Computed values

Cs₃Rb₅(SH)₄I₄ (R3m) | r²SCAN+rVV10 | atomic volume 36.6 Å3/atom
(104) Mg₂CuGa₄ surface (P4/mmm) | DFT (r2SCAN) | work function 4.07 eV
YFe₃RhAs₁₂ (R-3) | DFT (r2SCAN) | net magnetization 0.00 μB/atom
NH₄K₃Na₃Tl₃Be₄InAlF₂₂ (P1) | r²SCAN+rVV10 | net magnetization 0.00 μB/atom
BiScO₄ (P2/c) | G0W0@r²SCAN (with r²SCAN's spin-orbit coupling added) | calculated spin-orbit-corrected G0W0 minimum direct gap 3.04 eV | calculated offset of the smallest direct gap above the band gap in G0W0 with SOC 0.06 eV
RbSiAsTe (P6₃mc) | DFT (r2SCAN) | crystallographic density Dx 4.08 g/cm³ | E_hull (compound itself excluded from the hull) 36 meV atom⁻¹ | cohesion energy 3.23 eV atom⁻¹
Ir5Ta9O30 (C2) | r²SCANh | electronic part of the relative permittivity (εel) 6.16 | lowest zone-centre optical mode frequency 64 cm⁻¹ | highest zone-centre phonon wavenumber with the longitudinal-optical (LO) correction 863 cm⁻¹
SrWSiN₄ (Pca2₁) | DD-r²SCANH with spin-orbit coupling | calculated energy gap 4.51 eV
Pd₃BiTe (R3) | anisotropic Eliashberg theory in r²SCAN | Tc (anisotropic Eliashberg, r2SCAN) 0.7 K
(001) SrTiPd₂Bi₂ surface (I-42d) | DFT (r2SCAN) | ionization potential 3.58 eV
BaTiHO₂ (P4/mbm) | DFT (r2SCAN) | maximum local magnetic moment 0.61 Bohr magnetons | saturation magnetisation μ_0M_s 0.00 T | ferromagnetic stabilization energy relative to the lowest competing magnetic order -20.4 meV per magnetic atom
Zn₂Sc₂O₅ (R3m) | DD-r²SCANH with spin-orbit coupling | difference between the lowest direct and fundamental band gaps (E_dir − Eg) in DD-r2SCANH 0.00 eV
CoCuAl₃ (C2/m), spin-orbit: if heavy | phonons alone in r²SCAN, at 300 K | resistivity due to electron-phonon scattering at 300 K 7.45 μΩ cm | r2SCAN electron mean free path at 300 K, including any spin-orbit correction 24.9 nm
Y₄GaSe₃ (I4/mmm), spin-orbit: if heavy | DFT (r2SCAN) | ρ(300 K) for 8 nm × 8 nm wire (r2SCAN, SOC-corrected where applicable) 54.5 μΩ cm
Cs2PdSe16 (P-4b2), temperature: 300 | Boltzmann equation in r²SCAN+rVV10 | BTE-calculated mean phonon thermal conductivity κph at 300 K using the r²SCAN functional 0.30 W/mK | lattice thermal conductivity along the least conductive direction at 300 K (BTE, r2SCAN) 0.23 W/mK | κL anisotropy (max/min) at 300 K from the r²SCAN phonon BTE 1.41 | mode-averaged phonon linewidth normalized by frequency at 300 K in r2SCAN with van der Waals corrections 5.6 % | off-diagonal share of the phonon thermal conductivity at 300 K (r2SCAN including dispersion interactions) 51 %
yttrium dodecaboride (Fm-3m) | DFT (r2SCAN) | incompressibility 223 GPa
ReTeSe (F-43m) | HSE06, on the structure from r²SCAN+rVV10, of the electrons alone, at long wavelengths | optical birefringence from the HSE06 hybrid functional 0.000 | refractive index from the HSE06 hybrid functional 3.854
Tc₂OsC (P-6m2) | DFT (PBEsol) | net magnetization 0.00 μB/atom
(12-32) Nd₃Th₄N₇ surface (R3) | DFT (r2SCAN) | surface energy per unit area 1.15 J/m^2
zinc antimonite (P4₂/mbc) | hybrid DFT (HSE06) | calculated Eg (direct) 3.56 eV
LiAlSi₂As₄ (I-4) | DFT (r2SCAN) | elastic shear modulus 39 GPa | modulus of elasticity 97 GPa
(0001) ZnPt₃O₇ surface (R-3) | DFT (r2SCAN) | surface energy per unit area 0.25 J/m^2
CaMg₈B₁₂O₃ (P3m1) | DFT (r2SCAN) | incompressibility 151 GPa
KMn₂HTe₂ (P4/mmm) | r²SCAN+rVV10 | calculated energy gap 0.00 eV